Calculated properties

crystal, space group, functional, remark, formation energy [eV per atom]
C5NbTa3, "Cm, No. 8", OFR2, doubtful: it includes the strain energy of another functional's geometry, -0.25
Be4CdTe5, I-4m2, WC, doubtful: it includes the strain energy of another functional's geometry, -0.33